crystal	symmetry	measured	theory	remark	result
Ag$_{4}$Cd$_{6}$Sr	No. 187	-	PET-OMat-S (machine-learned potential)	-	elastic constant C44 9.25 GPa; highest zone-centre vibration of the computed cell 137.8 cm⁻¹; Poisson's ratio (Hill average) 0.442; longitudinal speed of sound in a polycrystal 2.799 km/s; transverse speed of sound in a polycrystal 0.905 km/s; elastic Debye temperature 107.4 K
InSrBa$_{2}$	No. 82	-	PET-OMat-S (machine-learned potential)	-	elastic constant C44 5.33 GPa; Poisson's ratio (Hill average) 0.351
Al$_{5}$Cu$_{2}$NiRu$_{6}$	No. 99	-	PET-OMat-S (machine-learned potential)	-	elastic constant C44 124.3 GPa; Poisson's ratio (Hill average) 0.307
Zr6AlAs2	P-62m	-	PET-OMat-S (machine-learned potential)	-	elastic constant C44 63.11 GPa; Poisson's ratio (Hill average) 0.303; longitudinal speed of sound in a polycrystal 5.275 km/s; transverse speed of sound in a polycrystal 2.806 km/s; elastic Debye temperature 341.4 K
BaLi$_{2}$GeO$_{4}$	No. 121	-	SevenNet-0 (machine-learned potential)	-	elastic constant C44 30.47 GPa; Poisson's ratio (Hill average) 0.301; longitudinal speed of sound in a polycrystal 5.134 km/s; transverse speed of sound in a polycrystal 2.739 km/s; elastic Debye temperature 382.1 K
CoTa$_{8}$	No. 139	-	PET-OMat-S (machine-learned potential)	-	elastic constant C44 45.95 GPa; Poisson's ratio (Hill average) 0.383; longitudinal speed of sound in a polycrystal 4.011 km/s; transverse speed of sound in a polycrystal 1.748 km/s; elastic Debye temperature 226.9 K
ordered Sr$_{1.5}$Ca$_{0.5}$Zn	No. 99	-	MACE-MPA-0 (machine-learned potential)	-	elastic constant C44 13.75 GPa; Poisson's ratio (Hill average) 0.234; longitudinal speed of sound in a polycrystal 3.458 km/s; transverse speed of sound in a polycrystal 2.039 km/s; elastic Debye temperature 204.0 K
ordered AuIn$_{0.5}$Al$_{0.5}$Te$_{2}$	No. 121	-	DFT (PBEsol)	-	elastic constant C44 23.43 GPa; highest zone-centre vibration of the computed cell 303.4 cm⁻¹; Poisson's ratio (Hill average) 0.360; longitudinal speed of sound in a polycrystal 3.274 km/s; transverse speed of sound in a polycrystal 1.530 km/s; elastic Debye temperature 163.2 K
Sc$_{4}$Ba$_{3}$O$_{9}$	No. 166	-	MACE-MPA-0+D3(BJ) (machine-learned potential)	-	elastic constant C44 45.21 GPa; Poisson's ratio (Hill average) 0.273; longitudinal speed of sound in a polycrystal 6.397 km/s; transverse speed of sound in a polycrystal 3.574 km/s; elastic Debye temperature 485.5 K
strontium digermanide (SrGe$_{2}$)	No. 166	-	DFT (PBEsol)	-	elastic constant C44 39.53 GPa; Poisson's ratio (Hill average) 0.239; longitudinal speed of sound in a polycrystal 4.314 km/s; transverse speed of sound in a polycrystal 2.528 km/s; elastic Debye temperature 284.0 K
Ca4PtAu	P4/mmm	-	PET-OMat-S (machine-learned potential)	-	elastic constant C44 9.89 GPa; Poisson's ratio (Hill average) 0.325; longitudinal speed of sound in a polycrystal 3.441 km/s; transverse speed of sound in a polycrystal 1.751 km/s; elastic Debye temperature 187.9 K
CuSr$_{2}$Sb	No. 139	-	DFT (r2SCAN)	-	elastic constant C44 18.92 GPa; Poisson's ratio (Hill average) 0.243; longitudinal speed of sound in a polycrystal 3.693 km/s; transverse speed of sound in a polycrystal 2.151 km/s; elastic Debye temperature 228.2 K
Z phase (CrTaN)	-	-	MACE-MPA-0 (machine-learned potential)	-	elastic constant C44 108.2 GPa; Poisson's ratio (Hill average) 0.301; longitudinal speed of sound in a polycrystal 5.934 km/s; transverse speed of sound in a polycrystal 3.163 km/s; elastic Debye temperature 470.8 K
CuNi$_{4}$Pt$_{5}$	No. 123	-	MACE-MPA-0 (machine-learned potential)	-	elastic constant C44 105.3 GPa; Poisson's ratio (Hill average) 0.330; longitudinal speed of sound in a polycrystal 4.492 km/s; transverse speed of sound in a polycrystal 2.261 km/s; elastic Debye temperature 317.1 K
A-type lutetium sesquioxide	No. 164	Lu2O3 (Ia-3): Poisson's ratio = 0.287 (293 K); Lu2O3 (Mn2O3 type, Ia-3): longitudinal speed of sound = 5.073 km/s (polycrystal, 293 K, 96% dense, resonance), transverse speed of sound = 2.772 km/s (polycrystal, 293 K, 96% dense, resonance), Debye temperature = 376.1 K (polycrystal, 293 K, from elastic constants, 96% dense)	DFT (PBEsol)	-	elastic constant C44 88.51 GPa; Poisson's ratio (Hill average) 0.365; longitudinal speed of sound in a polycrystal 4.638 km/s; transverse speed of sound in a polycrystal 2.136 km/s; elastic Debye temperature 308.7 K
CuAg$_{8}$	No. 162	-	SevenNet-l3i5 (machine-learned potential)	-	elastic constant C44 20.68 GPa; Poisson's ratio (Hill average) 0.393; longitudinal speed of sound in a polycrystal 3.623 km/s; transverse speed of sound in a polycrystal 1.522 km/s; elastic Debye temperature 197.7 K
NaGeSb	No. 186	-	DFT (PBEsol)	-	elastic constant C44 12.97 GPa; Poisson's ratio (Hill average) 0.258; longitudinal speed of sound in a polycrystal 3.461 km/s; transverse speed of sound in a polycrystal 1.977 km/s; elastic Debye temperature 216.9 K
ordered Sn$_{0.8}$Ge$_{0.2}$Te	No. 79	Sn0.8Ge0.2Te (alloy, NaCl type, Fm-3m): Debye temperature = 130 K (powder, effective value for Sn atoms, cubic phase, p-type, Mössbauer recoilless fraction)	PET-OMAD-S (machine-learned potential)	-	elastic constant C44 7.10 GPa; Poisson's ratio (Hill average) 0.273; longitudinal speed of sound in a polycrystal 3.141 km/s; transverse speed of sound in a polycrystal 1.755 km/s; elastic Debye temperature 187.2 K
Au$_{3}$Li$_{2}$KP$_{2}$	No. 166	-	SevenNet-0+D3(BJ) (machine-learned potential)	doubtful: the cell is unstable against strain in DFT	elastic constant C44 19.78 GPa; Poisson's ratio (Hill average) 0.375; longitudinal speed of sound in a polycrystal 2.858 km/s; transverse speed of sound in a polycrystal 1.279 km/s; elastic Debye temperature 157.7 K
ordered W$_{0.5}$Mo$_{0.5}$Ge	No. 187	-	PET-OMAD-S (machine-learned potential)	-	elastic constant C44 188.6 GPa; Poisson's ratio (Hill average) 0.277; longitudinal speed of sound in a polycrystal 5.422 km/s; transverse speed of sound in a polycrystal 3.012 km/s; elastic Debye temperature 400.2 K
NiPt$_{2}$Fe	No. 119	-	EAM (force field)	-	elastic constant C44 85.70 GPa; Poisson's ratio (Hill average) 0.387; longitudinal speed of sound in a polycrystal 4.177 km/s; transverse speed of sound in a polycrystal 1.795 km/s; elastic Debye temperature 258.7 K
HgAsP	R3m	-	MACE-MPA-0 (machine-learned potential)	-	elastic constant C44 3.66 GPa; Poisson's ratio (Hill average) 0.295
TaHfSi	No. 127	-	MACE-MPA-0 (machine-learned potential)	-	elastic constant C44 103.2 GPa; highest zone-centre vibration of the computed cell 312.7 cm⁻¹; Poisson's ratio (Hill average) 0.286; longitudinal speed of sound in a polycrystal 4.872 km/s; transverse speed of sound in a polycrystal 2.669 km/s; elastic Debye temperature 342.3 K
SnNi$_{2}$La$_{2}$	No. 127	-	PET-OMat-S (machine-learned potential)	-	elastic constant C44 27.56 GPa; Poisson's ratio (Hill average) 0.359; longitudinal speed of sound in a polycrystal 3.539 km/s; transverse speed of sound in a polycrystal 1.658 km/s; elastic Debye temperature 196.7 K